rev-vdW-DF2//r2SCAN+rVV10 gives the reaction HfCpCl3 → Hf(C5H5)Cl2* + Cl* (HfCpCl3 = trichloro(cyclopentadienyl)hafnium) at a full inhibitor layer of acetic acid (bound by AcOH → C2H3O2* + ½ H2; 6.7 per nm²), less one molecule per cell, on clean Cu(111) (1.48 nm² cell) (remark: not checked against measurements; the inhibitors move aside, over an unknown barrier) an energy of the adsorbed products relative to the separated reactants of -0.55 eV. optB88-vdW//r2SCAN+rVV10 gives the reaction O-H* + MoO2Cl2 → O-MoO2Cl* + HCl at a full inhibitor layer of aniline (bound by aniline + NH2* → C6H6N* + NH3; 3.8 per nm²) on aminated m-HfO₂(001) with 3.8 bridging NH₂/nm² and 3.8 bridging OH/nm² (1.06 nm² cell) (remark: not checked against measurements; other bonds change too; the slab has a lower form) a net reaction energy with reactants and products at infinite separation of 0.24 eV. r2SCAN+rVV10 predicts that the reaction N-H* + Ru(EtCp)(NC4H4) → N-Ru(EtCp)* + pyrrole (Ru(EtCp)(NC4H4) = (ethylcyclopentadienyl)(pyrrolyl)ruthenium) on amorphous Si₃N₄ with 4.3×10¹⁴ cm⁻² NH₂ and 4.3×10¹⁴ cm⁻² NH (1.16 nm² cell) (remark: not checked against measurements; its edge-sharing tetrahedra may be unusually reactive; one patch of a glass that a learned potential made; the slab has a lower form) has a ΔE_rxn (separated reactants → separated products, surface annealed) of 0.75 eV. r2SCAN+rVV10 gives the reaction HfCl4 → HfCl3* + Cl* at a full inhibitor layer of (tert-butyl)(dimethylamino)dimethylsilane (bound by SiMe2(tBu)(NMe2) → SiC8H20N* + ½ H2; 2.0 per nm²) on clean W(110) (1.48 nm² cell) (remark: not checked against measurements; the inhibitors move aside, over an unknown barrier) an energy of the adsorbed products relative to the separated reactants of -1.22 eV. rev-vdW-DF2//r2SCAN+rVV10 predicts that the reaction Ru(acac)2(CO)2 → Ru(acac)(CO)2* + acac* (Ru(acac)2(CO)2 = bis(acetylacetonato)dicarbonylruthenium) on wurtzite CoO(0001) with 5.7 bridging OH per nm² (a model of cobalt's native oxide) (1.40 nm² cell) (remark: not checked against measurements; this method nearly closes the oxide's gap) has a reaction energy with the products still adsorbed and the surface annealed, referenced to the separated reactants of -1.05 eV. optB88-vdW//r2SCAN+rVV10 predicts that the reaction AlCl3 → AlCl* + Cl* + Cl* on clean Mo(110) (1.12 nm² cell) (remark: not checked against measurements) has an energy of the adsorbed products relative to the separated reactants of -3.43 eV. optB88-vdW//r2SCAN+rVV10 gives the reaction SiHCl3 → SiHCl2* + Cl* (with one of the surface's OH pulled off it and onto the Si, so that the unit has no bond to the surface) on amorphous Al2O3 with 7.2 OH per nm² (1.11 nm² cell) (remark: not checked against measurements; a product has no bond to the surface, and might desorb; one patch of a glass that a learned potential made; other bonds change too; the slab has a lower form) an energy of the adsorbed products relative to the separated reactants of -1.06 eV. rev-vdW-DF2//r2SCAN+rVV10 gives the reaction O-[C6H11]* + HfCl4 → O-HfCl3* + [C6H11]Cl at a full inhibitor layer of 3-hexyne (bound by hexyne + H* → C6H11*; 2.7 per nm²) on amorphous WO3 with 4.1 OH per nm² (a model of tungsten's native oxide) (1.46 nm² cell) (remark: not checked against measurements; one patch of a glass that a learned potential made) an energy of the adsorbed products relative to the separated reactants of 0.25 eV. optB88-vdW//r2SCAN+rVV10 predicts that the reaction O-[C3H9Si]* + Cu(dmap)2 → O-Cu(dmap)* + [C3H9Si]dmap (Cu(dmap)2 = bis(1-dimethylamino-2-propoxo)copper) at a full inhibitor layer of (dimethylamino)trimethylsilane (bound by SiMe3(NMe2) + H* → SiC3H9* + C2H7N; 2.8 per nm²) on amorphous SiO₂ film surface with an areal OH density of 4.1/nm² (1.45 nm² cell) (remark: not checked against measurements; one patch of a glass that a learned potential made; the slab has a lower form) has an energy of the adsorbed products relative to the separated reactants of -0.22 eV and a net reaction energy with reactants and products at infinite separation of 0.10 eV. ωB97M-V//r2SCAN+rVV10 gives the reaction O-H* + MoO2Cl2 → O-MoO2Cl* + HCl at a full inhibitor layer of acetic acid (bound by AcOH + OH* → C2H3O2* + H2O; 4.1 per nm²), less one molecule per cell, on amorphous MoO₃, OH coverage 4.1 nm⁻² (native MoOx model) (1.46 nm² cell) (remark: not checked against measurements; a structure isn't fully relaxed; one patch of a glass that a learned potential made; the reference layer relaxed to a lower form) a net reaction energy with reactants and products at infinite separation of -0.19 eV. rev-vdW-DF2//r2SCAN+rVV10 predicts that the reaction [C4H9S]* + Zr(NMe2)4 → NMe2* + [C4H9S]Zr(NMe2)3 (Zr(NMe2)4 = tetrakis(dimethylamido)zirconium) at a full inhibitor layer of butanethiol (bound by BuSH + OH* → C4H9S* + H2O; 3.0 per nm²), less one molecule per cell, on hydroxylated monoclinic ZrO₂(-111) with 4.5 bridging OH nm⁻² (1.33 nm² cell) (remark: not checked against measurements) has a net reaction energy with reactants and products at infinite separation of 0.50 eV. rev-vdW-DF2//r2SCAN+rVV10 gives the reaction Ru(tmm)(CO)3 → Ru(tmm)(CO)3* (between the inhibitors; Ru(tmm)(CO)3 = tricarbonyl(trimethylenemethane)ruthenium) at a full inhibitor layer of acetone (bound by acetone → C3H5O* + ½ H2; 4.4 per nm²), less one molecule per cell, on bare Ru(0001) (1.57 nm² cell) (remark: not checked against measurements; the inhibitors move aside, over an unknown barrier) an energy of the adsorbed products relative to the separated reactants of -2.29 eV.